Calculated properties

bare (110) face of InP, reaction AsH2C(CH3)3(g) → AsHC(CH3)3* + H* (dissociative adsorption; AsHC(CH3)3 goes to the In atom and H to the P atom) at two top atoms that face each other across a trough (bare In and bare P), 1.47 nm² cell by rev-vdW-DF2//r²SCAN+rVV10 (remark: r2SCAN+rVV10 missed its lab check on barriers) -> E(TS) − E(adsorbed reactants) 0.37 eV, ΔETS (vs. separated reactants) -0.49 eV, barrier ΔE‡ to the back reaction 0.26 eV
O vacancy plus N close to the interface between SiO2 and a polar face of Al0.25Ga0.75N, 1.0 Å into the amorphous SiO2 from interface 1, the metal face, (0001), of Al0.25Ga0.75N against SiO2 by DFT-r2SCAN (remark: one site in one model; the same calculation in HSE06 missed its lab check) -> ε(+2/+1) − E_VBM, Al0.25Ga0.75N 0.08 eV, ε(+1/0) − E_VBM, Al0.25Ga0.75N 0.89 eV, ε(0/-1) − E_VBM, Al0.25Ga0.75N 2.13 eV
ScAl7N8 (Cm, monoclinic), substitutional Pt on the Al site (Pt_Al), an ordered alloy, on the 2a site with 4 N neighbours at a mean 1.91 Å by r²SCAN with HSE06 band edges (remark: a charge may not be stable; the carriers may be the host's own) -> q_max (stable charge states) 3 e
C (Fd-3m, cubic), substitutional O atom (O_C), net spin 1 μB at charge -1 and 0 μB at charge -2 by DD-r²SCAN -> (-1/-2) double acceptor level above the valence band 5.37 eV, (-1/-2) double acceptor level below the conduction band 0.22 eV
monoclinic HfO2 (P21/c, monoclinic), Li–Sn complex (Li_i–Sn_Hf), net spin 1 μB at charge 0 and 0 μB at charge -1, in a metastable form at charge 0 by DFT-r2SCAN (remark: one charge is never the lowest (negative U)) -> total mass-weighted distortion ΔQ (0/-1) 2.07 amu^½ Å, largest shift in atomic position between the relaxed 0 and -1 charge states 0.20 Å
beta-Ga2O3, Si–Ca complex (Si_Ga–Ca_Ga), charge +1, spin 1/2, on the Ga site with 4 O at a mean 1.84 Å and the Ga site with 6 O at a mean 2.00 Å, about C1 symmetry, nucleus: Ga with 6 O at 1.93 to 2.06 Å, 2.06 Å from the atom with the most spin by DFT-HSE06 (remark: the isotropic part lacks core polarization) -> isotropic hyperfine parameter a(⁶⁹Ga) -46.2 MHz, ⁶⁹Ga anisotropic hyperfine parameter b (A∥ = a + 2b) -0.64 MHz
the reaction Co(iPr-amd)2* → Co(CH3CH(CH3)NC(CH2)NCH(CH3)CH3)(iPr-amd)* + H* on Si-terminated CoSi2(111) precovered with 6.1 Co per nm², 1.49 nm² cell, iPr-amd: N,N'-diisopropylacetamidinate by r²SCAN+rVV10//rev-vdW-DF2 (remark: the same calculation in rev-vdW-DF2 missed its lab check on clean surfaces' barriers; may include the slab's own magnetism; the program warned about an electronic state; the clean surface was searched harder than the layer; may be bound too weakly, as this method favours another spin; it binds differently on the clean surface) -> transition-state destabilization relative to the clean surface, both energies referenced to the gas (positive = less stable) -0.58 eV
CH3CH2I* → CH2CH2I* + H* step on the (0001) facet of Ru precovered with 1.3 hfac per nm², 1.59 nm² cell, hfac: hexafluoroacetylacetonate by optB88-vdW//rev-vdW-DF2 (remark: the same calculation in rev-vdW-DF2 missed its lab check on clean surfaces' barriers; a reactant or product has no intact minimum; the clean surface's cell may differ in width; the clean surface's value is doubtful; further bonds break past the saddle) -> transition-state destabilization relative to the clean surface, both energies referenced to the gas (positive = less stable) -0.22 eV
CHCHNH* dissociation to CHCHN* and H* on NiSi(010) with mixed Ni/Si termination (indexed with b < a < c) by harmonic transition-state theory on rev-vdW-DF2 (remark: this method missed its lab check on barriers) -> log10 of the forward rate constant in s⁻¹ at 200 °C 2.3, log10 of the forward rate constant in s⁻¹ at 300 °C 4.1, log10 of the forward rate constant in s⁻¹ at 400 °C 5.4, log10 of the reverse rate constant in s⁻¹ at 300 °C, per site at unit coverages 5.2
added Ga atom in a-W39Si23N38, relaxed from the largest voids, mean over sites by DFT-r2SCAN (remark: this method missed its lab check; a learned potential made the glass; the glass settled further at some sites; single hops understate the barrier to diffusion) -> single-hop diffusion barrier, easiest hop 1.32 eV, solution energy at the saddle point of the lowest-barrier hop, relative to bulk Ga 1.42 eV
amorphous indium-zinc oxide (1:2 In:Zn), hydroxyl's O at interstitial H (charge -1; with two electrons trapped on metals) by HSE06 ΔSCF on r²SCAN geometries (remark: a learned potential made the glass; without the cell's charged background, about 0.2 eV higher per unit of positive charge; most sites may ionize in a larger cell; most sites include a lasting rearrangement of the glass; most sites are probably less stable than at charge +1) -> average O 1s binding energy shift of 29 sites with respect to the O average in the defect-free film 1.30 eV, Eb(O 1s, lowest of 29 sites) − Eb(O 1s, defect-free film mean) 0.52 eV, O 1s core-level binding energy shift relative to the O average in the defect-free film (maximum over 29 sites) 2.12 eV, O 1s core-level shift (CLS) from the mean O 1s binding energy of the defect-free film, averaged over the 5 sites with 2 In and 1 Zn nearest neighbours 1.11 eV, O 1s core-level shift (CLS) from the mean O 1s binding energy of the defect-free film, averaged over the 4 sites with 1 In and 1 Zn nearest neighbours 1.06 eV, O 1s core-level shift (CLS) from the mean O 1s binding energy of the defect-free film, averaged over the 8 sites with 1 In and 2 Zn nearest neighbours 1.43 eV
amorphous indium-gallium oxide (1:2 In:Ga), In atom (bonded to 5 O; 3.62 Å from the defect) at an O vacancy holding one H (charge +1; as H on metal; the missing O was bonded to 3 In and 1 Ga; nearest metals Ga at 1.9 Å, In at 2.1 Å, In at 2.3 Å, In at 2.7 Å and In at 3.6 Å) by HSE06 on r²SCAN geometries (remark: such values missed their lab check, which had only other elements; a learned potential made the glass) -> ¹¹⁵In quadrupolar coupling constant C_Q 206 MHz
corundum (Al2O3), O–Y complex (O_i–Y_Al), charge +2, spin 1, about C1 symmetry, nucleus: O with 3 Al at 1.88 to 2.00 Å and 1 O at 2.16 Å, with the most spin by r²SCAN on HSE06 geometries (remark: in a test radical the isotropic part was over 25% off the all-electron value) -> ¹⁷O Fermi contact term -43.0 MHz, ¹⁷O anisotropic hfi parameter (A∥ − a)/2 -49.8 MHz
alpha-TeO2 (P41212, tetragonal), Pd interstitial defect (Pd_i) by DFT-HSE06 (remark: a lower state may be missing; a charge may not be stable; a further charge may be stable; this method missed its lab check) -> q_max (stable charge states) 4 e
the aqueous cleavage of the B-O bond of B(OH)2-OSi(OH)3 (a cluster model of borosilicate glass) by F⁻, 2 further explicit waters, etchant at 1 mol/L, associative path by r²SCAN-D4/SMD//B3LYP-D4 (remark: this method missed its lab check) -> ΔGRC relative to isolated reactants (T = 25 °C) -18.9 kJ mol⁻¹, ΔG_TS1 relative to the sum of the isolated reactants (B–F bond making, T = 25 °C) 9.2 kJ mol⁻¹, Gibbs free energy change for forming the intermediate adduct from the separated reactants at 25 °C -18.3 kJ mol⁻¹, Gibbs energy at 25 °C of the second transition state, where the boron–oxygen bond breaks, referenced to infinitely separated reactants 49.2 kJ mol⁻¹, Gibbs energy ΔG of the post-reactive complex relative to the reactants at infinite separation (25 °C) -15.1 kJ mol⁻¹
gaseous Mo(NtBu)2, name: bis(tert-butylimido)molybdenum by B2GP-PLYP-D3(BJ)//ωB97X-D3(BJ) (remark: not checked against measurements; a ground state's spin is unsure; this method's vertical and adiabatic electronic energies are in an impossible order, so at least one is poor) -> IE_v 6.09 eV
a Si dangling bond (backed by two Si and one Ge) near the interface of SiO2 on Si0.5Ge0.5(001) strained to Si, 0.8 Å into the Si0.5Ge0.5 from interface 2, total charge 0, reaction: Si-H + HF → Si-F + H2 by RPBE (remark: one path at one site in one model; the reactants have a lower arrangement; not checked against measurements) -> relative energy of the initial configuration (zero: neutral passivated defect alone + gaseous HF) 0.51 eV
gas-phase dissociative electron attachment e⁻ + Nb(SiMe3)Cl4 → Nb(SiMe3)Cl3⁻ + Cl by B2GP-PLYP-D3(BJ)//ωB97X-D3(BJ) (remark: not checked against measurements) -> reaction threshold energy from thermochemistry at 0 K 1.26 eV
MgO, substitutional C on the O site (C_O), charge +4, C relaxed off the site, like an interstitial beside a vacancy by PBEsol (partly with r²SCAN force constants) + T-matrix (remark: not checked against measurements; the defect's scattering is probably a little low; a charged defect's resonance can depend on the cell's size) -> f_res,min from the phonon scattering phase shifts, sharp or broad resonance 4.4 THz
AlN, vacancy–Ga complex (Vac_Al–Ga_Al), charge -2, spin 1/2, about Cs symmetry, nucleus: Ga with 4 N at 1.91 to 1.95 Å, part of the defect, 1.92 Å from the atom with the most spin by DFT-HSE06 -> CQ(⁶⁹Ga) -15.8 MHz, EFG asymmetry parameter η 0.32, net unpaired spin inside the atomic Voronoi polyhedron -0.003 electrons, s-orbital spin population in the atom's PAW sphere -0.005 electrons, atomic p spin population ρp (PAW sphere) -0.011 electrons, atomic d spin population ρd (PAW sphere) 0.010 electrons
GaP (F-43m) with Zn on 6.25% of the Ga sites (1.5×10²¹ cm⁻³), periodic array of neutral dopants, at the undoped r2SCAN lattice, no spin-orbit coupling by HSE06 on r²SCAN geometries (remark: not checked against measurements) -> hole Fermi energy Ev − EF of the undoped host at equal hole density in the rigid-band approximation 0.341 eV, DOS at the Fermi level in the rigid-band approximation (undoped host, same hole density) 7.1e+21 per eV per cm³
In-Ga-Zn oxide (amorphous, 1:3:6 metal atomic ratio), H atom (neighbours Zn at 1.58 Å (which has 2 O), Zn at 1.75 Å (3 O); nearest O at 2.57 and 2.84 Å) at an O vacancy holding one H (charge +1; as H on metal; the missing O was bonded to 1 Ga and 3 Zn; nearest metals Zn at 1.7 Å, Zn at 2.1 Å, Ga at 2.7 Å, Zn at 2.7 Å and Ga at 3.5 Å) by HSE06 on r²SCAN geometries (remark: such values missed their lab check, which had only other elements; a learned potential made the glass) -> ²H quadrupolar coupling constant (C_Q) 0.077 MHz, EFG asymmetry parameter η 0.29
polar orthorhombic Hf0.5Zr0.5O2 (space group 29) with cation-site Sr at 3.12% and compensating O vacancies on 1.56% of the O sublattice, (001) film at 0% biaxial strain, one quasi-random Zr16Hf15SrO63 cell, uniform polarization reversal with oxygen crossing the cation planes, through Pbcm by DFT (LDA) (remark: not checked against measurements) -> energy barrier for polarization reversal 147.1 meV per formula unit, energy difference between the reversed and initial states at fixed dopant positions 0.5 meV per formula unit, c-axis spontaneous polarization, half the polarization change on switching 65.0 μC cm⁻²
polar orthorhombic HfO2 (space group 29) with cation-site Sc at 6.25% and compensating O vacancies on 1.56% of the O sublattice, (111) film at -3% biaxial strain, one quasi-random Hf30Sc2O63 cell, uniform polarization reversal with the polar and spacer layers swapping roles by DFT-PBEsol (remark: the same calculation in r2SCAN+rVV10 missed its lab check; real films switch at far lower fields) -> intrinsic coercive field from the maximum slope of the switching path, forward 12.9 MV/cm, Ec (intrinsic, max. path slope, backward) 9.4 MV/cm
InGaZnO4 (amorphous, quench rate = 270 K/ps), O atom (bonded to 2 In and 2 Zn; 3.06 Å from the defect) at an O vacancy with one H 2.7 Å away (charge -1; as H on metal; the missing O was bonded to 1 In, 1 Ga and 1 Zn; the metals nearest to the vacant site are In at 1.3 Å, Ga at 1.6 Å, Zn at 2.7 Å, In at 3.1 Å and Ga at 3.4 Å) by LAK on r²SCAN geometries (remark: such values missed their lab check; a learned potential made the glass; metals trap two of the electrons, and in HSE06 such forms are almost never as stable as charge +1; the sign means little, as η is near 1) -> nuclear quadrupole coupling constant C_Q of ¹⁷O 1.84 MHz
(110) MgF2, ligand transfer F* + SiHCl(CH3)2 → Cl* + SiHF(CH3)2, which hands Cl to a top Mg atom (originally bonded to 5 F), 1.58 nm² cell by HSE06-D3(BJ)//r²SCAN+rVV10 (remark: not checked against measurements; the ligand ends on another atom) -> energy change from the most tightly bound state found to the separated products 1.28 eV
Mg impurity replacing Hf at the 180° DW on (100) in the polar o-phase (Pca2_1) of HfO2, with the tetragonal pattern kept and the polar layers in register, charge -2, defect at (0, 0, 0) of the non-polar parent's cell, one defect per 51 Å² of wall, wall moving with oxygen staying in its cation tetrahedron by HSE06 on r²SCAN+rVV10 geometries (remark: not checked against measurements; the fixed cell favours places midway through a step; depends on the cell's width; uncorrected for its images' field, which can attract the wall) -> Eb (wall step through the defect, easier direction) 0.289 eV, domain-wall step barrier through the defect, harder direction 0.295 eV, overall energy barrier for the domain wall to pass the defect, easier direction 0.352 eV, overall energy barrier for the domain wall to pass the defect, harder direction 0.359 eV
the reaction SiBr2* → SiBr* + Br* on Mo/Si-terminated tetragonal MoSi2(110) by rev-vdW-DF2 (remark: this method missed its lab check) -> Ea from the adsorbed reactant 0.40 eV, ETS relative to the gas-phase reactant -2.66 eV
symmetric [1-10] tilt boundary Σ19 (116) with Mg solute in its core in body-centred cubic Mo, substituting for Mo, 1.63 solute atoms per nm² by r²SCAN + Landauer transport (remark: this method missed its lab check on pure metals' clean boundaries; may not be converged) -> solute-induced increase in specific grain boundary resistance 0.031 fΩ m², area-specific resistance 0.882 fΩ m², mean electron reflectance 52.1 %, area-normalised Landauer conductance, G/A 0.5909 ×10¹⁵ S/m²
outward diffusion of F at the Al/Co-terminated CoAl(110) surface, the most weakly bound atom of an adsorbed layer of 4.4 F atoms/nm² (3 per cell), with the others left on the surface, from its most stable site 2.15 to 4.3 Å deep to that up to 2.15 Å deep by rev-vdW-DF2 (remark: not checked against measurements; metastable, as a structure with a displaced host atom lies over 1 eV lower; a lower route may have been missed; the saddle leads to a state with a displaced host atom; not the effective barrier, as the route passes a lower minimum that would trap the atom) -> transition-state energy relative to the initial state, excluding zero-point energy -0.01 eV
the gas-phase dissociative ionization e⁻ + La(OH)(OEt)2 → La(OEt)2 + OH⁺ + 2 e⁻ by PBE0-D3(BJ)//ωB97X-D3(BJ) (remark: not checked against measurements) -> reaction threshold energy from thermochemistry at 0 K 17.90 eV
intermediate complex on the reactant side of the transition state for the gas-phase insertion Nb(CH3)3Cl2 + SiF2 → Nb(SiF2CH3)(CH3)2Cl2, singlet by PBE0-D3(BJ)//ωB97X-D3(BJ) (remark: not checked against measurements) -> H(298 K) − ΣH(free reactants, 298 K) -20.4 kJ mol⁻¹